Calculated properties

| Compound | Case | Theory | Remark | Area-normalised count of contacts from film oxygen to electrode molybdenum [per nm²] | Shortest O(film)–Mo(electrode) distance [angstrom] | Interatomic distance averaged over O(film)···Mo(electrode) contacts [angstrom] | Area-normalised count of contacts from film niobium to electrode molybdenum [per nm²] | Shortest Nb(film)–Mo(electrode) distance [angstrom] | Interatomic distance averaged over Nb(film)···Mo(electrode) contacts [angstrom] |
|---|---|---|---|---|---|---|---|---|---|
| a shorted capacitor of polar (Pca21) Hf0.5Zr0.5O2 (001) between Mo(110) electrodes | 8 cation planes thick, ordered alloy, bcc Mo strained to fit the film, abrupt single-domain model, polarization counted from cubic fluorite, with Nb in place of all the outermost cations and 1/2 O added for each outermost cation at its top interface, polarized toward the top interface, at the interface that the polarization points toward | r²SCAN+rVV10 | not checked against measurements | 17.7 | 2.09 | 2.19 | 29.0 | 2.70 | 3.21 |